We ran r2SCAN+rVV10 on a (110)-oriented phosphorus surface (C2/m) and found that its surface energy per unit area is 0.14 J/m^2.

When a (121)-oriented Zr5TaSi4 surface (P4/m) is calculated with r²SCAN, the surface energy per unit area is 2.06 J/m^2.

We ran r²SCAN on a (001)-oriented ZrTaOs surface (Imma) and found that its surface energy per unit area is 2.92 J/m^2.

We ran r²SCAN on the (110) surface of Sc16MnAl47 (I4/mmm) and found that its surface energy per unit area is 1.46 J/m^2.

When a (100)-oriented TlPaO3 surface (Pm-3m) is calculated with r²SCAN, the surface energy per unit area is 0.78 J/m^2.

When a (015)-oriented Mg6GaGe2 surface (Immm) is calculated with r²SCAN, the surface energy per unit area is 0.76 J/m^2.

We ran r²SCAN on a (01-18)-oriented Hf2Rh3In2 surface (R3m) and found that its surface energy per unit area is 1.68 J/m^2.

We ran r²SCAN on a (111)-oriented Ba2Nb2O7 surface (C2/m) (remark: perhaps lowered by a distortion) and found that its surface energy per unit area is 0.53 J/m^2.

We ran r²SCAN on a (01-1)-oriented Ni7PdSi8 surface (P-1) (NSP calculation) and found that its surface energy per unit area is 1.79 J/m^2.

We ran r²SCAN on a (11-20)-oriented Ta2Nb3Mo2 surface (R-3m) and found that its surface energy per unit area is 2.56 J/m^2.

We ran r²SCAN on a (10-10)-oriented ScPdZn surface (P-62m) and found that its surface energy per unit area is 1.45 J/m^2.

We ran RPBE on a (001)-oriented Pd4B surface (C2/c) and found that its surface energy per unit area is 1.12 J/m^2.